First-principles data

Ni adatom on Ni/Si-terminated δ-Ni2Si(001), lowest-energy termination, no surface reconstruction / r2SCAN (remark: not checked against measurements; this ideal face wouldn't be stable in equilibrium) / ν0 along [010] from the Vineyard formula: 3.2 THz / magnitude of the imaginary frequency at the saddle point, along [010]: 1.9 THz